Simulation summary

Compound, Symmetry, System, Method, Remark, Result
V_O with 2 added H near the m-HfO2(001)/a-SiO2 interface, -, 0.7 Å into the monoclinic HfO2 from interface 1, hybrid DFT (HSE06), one site in one model, net spin moment (charge state +2) 0.00 μB
α-germanium, -, "pair made of a monovacancy and the fluorine interstitial, in its lowest form at each charge", hybrid DFT (HSE06), the spin is unsure; it may have changed its form, transition level above the valence band top at -2% biaxial strain in the (001) plane in the most favourable orientation (0/-1) 0.338 eV; transition level above the valence band top at +2% biaxial strain in the (001) plane in the most favourable orientation (0/-1) 0.136 eV
"Si2Cl6* on Co/Si-terminated CoSi(100) bearing 0.6 pre-adsorbed 1,4-diisopropyl-1,4-diazabutadiene (iPr-dad) molecules per nm²", -, "1.56 nm² cell, iPr-dad: 1,4-diisopropyl-1,4-diazabutadiene", optB88-vdW//rev-vdW-DF2, the same calculation in rev-vdW-DF2 missed its lab check on clean surfaces; an adsorbed state may be short-lived; the clean surface's cell may differ in width, change in adsorption energy from the clean surface (positive if weaker) -0.03 eV
amorphous ternary oxide containing indium and zinc in a mole ratio of 2 to 1, -, "In atom (with a share of the trapped electrons; neighbours O at 2.06, 2.13, 2.19 and 2.28 Å; nearest metal In at 2.78 Å; 1.75 Å from the defect) at an O vacancy holding one H (charge -1; as H on metal; the missing O was bonded to 3 In; nearest metals In at 1.7 Å, In at 1.9 Å, In at 2.2 Å, In at 3.3 Å and In at 3.7 Å)", HSE06 ΔSCF on r2SCAN geometries, "not checked against measurements; a learned potential made the glass; it may ionize in a larger cell; metals trap two of the electrons, and in HSE06 such forms are almost never as stable as charge +1; without the cell's charged background, about 0.2 eV higher per unit of positive charge", core-level In 3d binding-energy shift (relative to its element's mean in the defect-free film) -0.39 eV
3C-SiC, F-43m, "C on Si's site next to interstitial H, 3C polytype, charge +1, C3v symmetry, local vibrational mode: the highest of 4, mainly a stretch of C-H", RPBE at r2SCAN's lattice, -, "harmonic wavenumber (90-site cell, one k-point) 2950 cm-1"
atomic N on the (111) facet of Ir precovered with 1.9 MeCp ligands per square nanometre, -, 1.61 nm² cell, optB88-vdW//rev-vdW-DF2, the same calculation in rev-vdW-DF2 missed its lab check on clean surfaces, formation energy (against NH3(g) and H2(g)) 0.58 eV
"hydroxylated m-HfO2(-111) termination (per nm²: 2.3 terminal OH, 2.3 μ-OH, 2.3 H2O)", -, "surface O atom (bonded to H and Hf, and to Ga of the adsorbate; level with the adsorbate-free surface's top heavy atom) beside the adsorbed product of the step O-H* + GaMe3 → O-GaMe2* + CH4, coverage 0.76 per nm²", r2SCAN on r2SCAN+rVV10 geometries, the product may have lower forms, "Bader charge of O (ground state) -1.32 e; Bader charge of O (with the core hole, counting its charge) -0.84 e"
Ga-site Al near the a-Al2O3/a-InGa3Zn2O8 interface, -, "2.1 Å into the amorphous InGa3Zn2O8 from interface 1, at a site bonded to 4 O", hybrid DFT (HSE06), one site in one model, "net spin moment (charge state 0) 0.00 μB; length of the Al atom's shortest bond, to O (charge state 0) 1.773 Å; intrinsic atomic orbital (IAO) charge of the Al atom (charge state 0) 1.29 e"
"loss of one Cl atom from adsorbed Al(CH3)Cl2 to the Rh(100) surface, leaving Al(CH3)Cl* and Cl*", -, -, RPBE//rev-vdW-DF2, this method puts whole depositions too far uphill, reaction energy (each species adsorbed separately) -0.23 eV
reaction Ni(EtCp)* → Ni* + (EtCp)* on Ni/Si-terminated NiSi(010) (axes b < a < c), -, -, rev-vdW-DF2, -, Ni-C distance in the transition state (breaking bond) 2.19 Å; magnitude of the transition state's imaginary frequency (rigid slab) 67 cm-1; net Bader charge on the adsorbate in the transition state -1.40 e; zero-point correction to the forward barrier -0.07 eV
amorphous In-Ga-Zn-O (In:Ga:Zn = 2:3:1), -, "O atom (bonded to 2 In and 1 Ga; 3.74 Å from the defect) at an O vacancy (charge 0; the missing O was bonded to 1 In and 2 Ga; nearest metals Ga at 1.6 Å, In at 1.7 Å, Ga at 2.8 Å, Ga at 3.2 Å and Ga at 3.6 Å)", HSE06 on r2SCAN geometries, such values missed their lab check; a learned potential made the glass; includes a lasting rearrangement of the glass, quadrupole coupling C_Q of ¹⁷O 5.64 MHz
interstitial B at the coincidence interface of Al-terminated θ-CuAl2(001) with Ta-terminated WC-type TaN(0001), -, "most stable site, one solute atom per 1.08 nm², matched at 3:15 surface cells, rotated by 15°, TaN strained by 0.1% and -3.7%", DFT (r2SCAN), "an idealized interface, with no sites tried inside the TaN", shortest B-Cu distance from the solute 2.00 Å; shortest B-Al distance from the solute 2.11 Å; Bader charge of the B solute -2.25 e; Voronoi volume of the B solute 10.9 Å³
cubic yttrium oxide, -, "cobalt dopant on an yttrium site, charge -2, spin 1, on the Y site with 6 O at a mean 2.28 Å, about C1 symmetry, nucleus: O with 3 Y at 2.16 to 2.23 Å, 2.86 Å from the atom with the most spin", hybrid DFT (HSE06), -, net p spin on the atom (in its PAW sphere) 0.012 electrons
amorphous In-Ga-Zn oxide (In:Ga:Zn = 10:1:1), -, "O atom (bonded to 3 In and 1 Zn at 2.04 to 2.28 Å), defect-free, quenched sample 5", r2SCAN with semicore states, such values missed their lab check; a learned potential made the glass, quadrupole coupling C_Q of ¹⁷O 3.44 MHz
monoclinic gallium oxide, -, "selenium dopant on an oxygen site, charge +3, spin 1/2, on the O site with 3 Ga at a mean 1.91 Å, about C1 symmetry, nucleus: Ga with 5 O at 1.88 to 2.02 Å and 1 Se at 2.89 Å, 2.89 Å from the atom with the most spin", DD-PBE0 on HSE06 geometries, this charge is never the stable one, quadrupole coupling eQVzz/h of ⁶⁹Ga 19.7 MHz; net spin on the atom (in its Voronoi cell) 0.004 electrons
atomic I adsorbed on Si-terminated TaSi2(10-12) precovered with 3.9 N(CH3)2 per nm², -, 1.53 nm² cell, rev-vdW-DF2, this method missed its lab check on clean surfaces; the surface itself rearranges, change in adsorption energy from the clean surface (positive if weaker) 0.34 eV
the reaction Ni(CH2CHCH2)(Cp)* → Ni(cyclo[CCHCHCHCH])(CH2CHCH2)* + H* on Ni-terminated δ-Ni2Si(100) (axes b < a < c) precovered with 5.7 CH3 per nm², -, 1.05 nm² cell, harmonic transition-state theory on r2SCAN+rVV10//rev-vdW-DF2, "the same calculation in rev-vdW-DF2 missed its lab check on clean surfaces' barriers; the layer rearranges into a higher form than its reference, and a lower one may exist; the barrier may be too low, as DFT didn't follow the whole path; may be too fast, as any rise to the separated fragments isn't counted", log10 of the forward rate constant in s⁻¹ (200 °C) 7.5; log10 of the forward rate constant in s⁻¹ (300 °C) 8.4; log10 of the forward rate constant in s⁻¹ (400 °C) 9.0
"HfO2:(Al,Nb) in the polar Pca2₁ phase, on 6.25% and 6.25% of cation sites respectively", -, "(001) film at -2% biaxial strain, one quasi-random Hf28Al2Nb2O64 cell, uniform polarization reversal with the polar and spacer layers swapping roles", r2SCAN+rVV10, -, mean travel of the anions relative to the cations 0.559 Å; effective charge of an anion over its travel -2.04 e
am-SiO2 with a surface F concentration of 4.1 at./nm², -, "C atom (bonded to 3 H and O) of intact adsorbed Hf(MeCp)2Me(OMe), coverage 0.69 per nm²", r2SCAN+rVV10, "one small patch, and a learned potential made the glass; the surface is metastable, as it has a lower form; partly dissociated, with a bond stretched by over 18%", shortest bond length C-H 1.08 Å; longest bond length C-H 1.09 Å; bond length C-O 1.43 Å; height above the adsorbate-free surface's top heavy atom -0.4 Å
single interstitial Co atom in a-Si4O5N2, -, "charge +3, Fermi level at mid-gap, mean over cells' lowest sites", DD-PBE0 on r2SCAN geometries, not checked against measurements; a learned potential made the glass; charge or spin leaves the guest in some cells; an electronic state is unsure, solution energy (against a free Co atom) 3.05 eV
unsupported ultrathin film of rutile-phase GeO2 (P42/mnm) consisting of 6 cation planes parallel to (100), -, "2×2 cell, with 3 HF taken up on each face per 51 Å² cell", r2SCAN+rVV10, not checked against measurements; sensitive to the arrangement of H, mean bond length of OH bound to 2 cations (at the face with the higher vacuum level) 1.90 Å; mean Bader charge of OH bound to 2 cations (at the face with the higher vacuum level) -0.59 e
initially pristine α-Al2O3(0001) after substitution of 2 Cl for each of 2.9 O atoms per nm², -, 1.37 nm² cell, r2SCAN+rVV10, "a rebuilt layer, which a real surface needn't reach", shift of the vacuum level from the unmodified surface (against the potential deep in the slab) 2.08 eV
amorphous ternary oxide containing gallium and zinc in a mole ratio of 1 to 1, -, "O atom (bonded to 1 Ga and 3 Zn; 3.74 Å from the defect) at interstitial H (charge +1; as a hydroxyl; nearest metals Ga at 2.3 Å, Zn at 2.4 Å, Zn at 2.5 Å, Ga at 2.7 Å and Ga at 2.8 Å)", DFT (r2SCAN), "not checked against measurements; a learned potential made the glass; without the cell's charged background, about 0.2 eV higher per unit of positive charge; with the core hole its sign may differ", initial-state O 1s binding-energy shift (relative to its element's mean in the defect-free film) 0.30 eV; initial-state O 1s binding-energy shift (relative to the same atom without the defect) 0.11 eV
"Cl-doped amorphous Ga-Zn-O (one Cl_O, Ga:Zn = 1:2)", -, -, HISS, a learned potential made the glass; not checked against measurements; a lower hop is often missed; one hop doesn't show how mobile it is, "standard deviation over sites of the lowest single-hop barrier (charge +1, Cl moves to another place) 0.65 eV"